{"formula": "NbRh5", "sg": "Cmmm", "xc": "PET-OMAD-S (machine-learned potential)", "lowest zone-centre optic mode frequency (negative when imaginary) [cm⁻¹]": 148.2}
{"formula": "ordered Zn0.5Cd0.5Se0.25Te0.75", "sg": "C2", "xc": "r²SCAN", "lowest zone-centre optic mode frequency (negative when imaginary) [cm⁻¹]": 44.60}